Formula  Space group  System  Method  Remark  Result
L12 Al₃Sc  -  point defect Pd(Al)  PBEsol  not checked against measurements  formation energy relative to the unstrained crystal at -1.5% hydrostatic volume strain -14 meV; formation energy relative to the unstrained crystal at +1.5% hydrostatic volume strain 14 meV; change in defect formation energy at -2% biaxial strain in the (001) plane, most favorable orientation -60 meV; change in defect formation energy at +2% biaxial strain in the (001) plane, most favorable orientation -22 meV; formation enthalpy change with uniaxial loading along [100] to -1% strain, for the preferred defect orientation -28 meV; formation enthalpy change with uniaxial loading along [100] to +1% strain, for the preferred defect orientation -5 meV
zinc-blende GaAs  -  point defect Tiᵢ, most stable geometry for each charge state  HSE06  -  ΔE_f (q = +1, E_F = E_VBM) at a hydrostatic volume change ΔV/V_0 = -1.5% 86 meV; ΔE_f (q = +1, E_F = E_VBM) at a hydrostatic volume change ΔV/V_0 = +1.5% -81 meV; strain-induced change in formation energy of the defect in charge state +1 with the Fermi level at the valence band maximum, most favourable orientation, (001) biaxial strain of -2% 219 meV; strain-induced change in formation energy of the defect in charge state +1 with the Fermi level at the valence band maximum, most favourable orientation, (001) biaxial strain of +2% 19 meV; change in defect formation energy at -1% strain under uniaxial stress along [110] for charge state +1, most favorable orientation, Fermi level at the VBM 91 meV; change in defect formation energy at +1% strain under uniaxial stress along [110] for charge state +1, most favorable orientation, Fermi level at the VBM 2 meV
monoclinic InGaZnO₄  P2/m, No. 10  (N(O)–Al(Ga)) defect complex, ordered cation sublattice, most stable configuration taken separately for each charge state  HSE06  the pair may not be bound; not checked against measurements  ΔE_f (q = -1, E_F = E_VBM) at a hydrostatic volume change ΔV/V_0 = -1.5% -34 meV; ΔE_f (q = -1, E_F = E_VBM) at a hydrostatic volume change ΔV/V_0 = +1.5% 29 meV; ΔE_form (-2% biaxial strain, (001) plane, q = -1, E_F at VBM) 39 meV; ΔE_form (+2% biaxial strain, (001) plane, q = -1, E_F at VBM) -38 meV; ΔE_f (q = -1, E_F = E_VBM) at -1% strain under uniaxial stress along [100] -5 meV; ΔE_f (q = -1, E_F = E_VBM) at +1% strain under uniaxial stress along [100] 6 meV
low quartz (SiO₂)  -  (Hᵢ–Fᵢ) defect complex, most stable geometry for each charge state  HSE06  not checked against measurements  formation energy relative to the unstrained crystal at -1.5% hydrostatic volume strain, defect charge 0 97 meV; formation energy relative to the unstrained crystal at +1.5% hydrostatic volume strain, defect charge 0 -90 meV; formation enthalpy change of the defect in charge state 0 with -2% equibiaxial strain in the (001) plane 266 meV; formation enthalpy change of the defect in charge state 0 with +2% equibiaxial strain in the (001) plane -213 meV; formation energy at -1% strain under [100] uniaxial stress relative to the unstrained crystal, charge state 0, energetically most favourable orientation 36 meV; formation energy at +1% strain under [100] uniaxial stress relative to the unstrained crystal, charge state 0, energetically most favourable orientation -85 meV
HfZrO4  Pc  vacancy of O, an ordered alloy, in its lowest form at each charge  HSE06  not checked against measurements  formation energy relative to the unstrained crystal at -1.5% hydrostatic volume strain, defect charge 0 -42 meV; formation energy relative to the unstrained crystal at +1.5% hydrostatic volume strain, defect charge 0 35 meV; formation enthalpy change of the defect in charge state 0 with -2% equibiaxial strain in the (001) plane -49 meV; formation enthalpy change of the defect in charge state 0 with +2% equibiaxial strain in the (001) plane 4 meV; ΔE^f (q = 0, σ ∥ [100], ε = -1%) -12 meV; ΔE^f (q = 0, σ ∥ [100], ε = +1%) 8 meV
Mo  Im-3m  Sn on Mo's site  PBEsol  this method missed its lab check  formation energy relative to the unstrained crystal at -1.5% hydrostatic volume strain 99 meV; formation energy relative to the unstrained crystal at +1.5% hydrostatic volume strain -100 meV; change in defect formation energy at -2% biaxial strain in the (110) plane 149 meV; change in defect formation energy at +2% biaxial strain in the (110) plane -141 meV; ΔE^f (σ ∥ [100], ε = -1%) 27 meV; ΔE^f (σ ∥ [100], ε = +1%) -37 meV
α-Al2O3  R-3c  vacancy of Al, in its lowest form at each charge  HSE06  the supercell may bias an open shell's anisotropy; not checked against measurements  ΔE_f (q = -2, E_F = E_VBM) at a hydrostatic volume change ΔV/V_0 = -1.5% 118 meV; ΔE_f (q = -2, E_F = E_VBM) at a hydrostatic volume change ΔV/V_0 = +1.5% -133 meV; ΔE_form (-2% biaxial strain, (001) plane, q = -2, E_F at VBM) -59 meV; ΔE_form (+2% biaxial strain, (001) plane, q = -2, E_F at VBM) -508 meV; change in defect formation energy at -1% strain under uniaxial stress along [100] for charge state -2, most favorable orientation, Fermi level at the VBM -20 meV; change in defect formation energy at +1% strain under uniaxial stress along [100] for charge state -2, most favorable orientation, Fermi level at the VBM -98 meV
θ-CuAl2  I4/mcm  Ag on Al's site  PBEsol  not checked against measurements  formation energy relative to the unstrained crystal at -1.5% hydrostatic volume strain 10 meV; formation energy relative to the unstrained crystal at +1.5% hydrostatic volume strain -9 meV; change in defect formation energy at -2% biaxial strain in the (001) plane 84 meV; change in defect formation energy at +2% biaxial strain in the (001) plane -116 meV; ΔE^f (σ ∥ [100], ε = -1%) 14 meV; ΔE^f (σ ∥ [100], ε = +1%) -19 meV